Pt2AgCu3 (Amm2)
functional: EAM (force field)
shear modulus (Hill average): 45.94 GPa
Young's modulus (Hill average): 125.6 GPa
Poisson's ratio (Hill average): 0.367
longitudinal speed of sound in a polycrystal: 3.908 km/s
transverse speed of sound in a polycrystal: 1.789 km/s
elastic Debye temperature: 253.5 K

TiNbO4 (I-4m2)
functional: DFT (PBEsol)
magnetic moment: 0.1 μB per atom

BiSc2SbSe2Te4, sheet
functional: hybrid DFT (HSE06)
remark: doubtful
ionization energy: 5.6 eV

orthorhombic MoGe2
functional: DFT (PBEsol)
computed band gap: 0.0 eV
measured: MoGe2 (phase not stated): band gap = 0 eV (metallic, no gap)